Simulation summary

* the (010) surface of monoclinic (P21/c) HfO2, with water at a chemical potential of -1.5 eV from a free molecule's energy at 0 K, lowest termination found: r2SCAN+rVV10 (remark: not checked against measurements) water coverage 7.6 H2O per nm²
* (101) surface of non-polar orthorhombic (Pbcn) ZrO2, with water at a chemical potential of -1.5 eV from a free molecule's energy at 0 K, lowest termination found: r2SCAN+rVV10 (remark: not checked against measurements; the Pbcn crystal isn't quite a minimum) water coverage 4.9 H2O per nm²